* CH₂CHCH(CH₂)O* on Ir(111): rev-vdW-DF2 shortest bond from adsorbate C to surface Ir 2.12 Å, shortest bond from adsorbate O to surface Ir 1.97 Å, longest C-C bond length within the adsorbate 1.53 Å, C-O bond length within the adsorbate 1.42 Å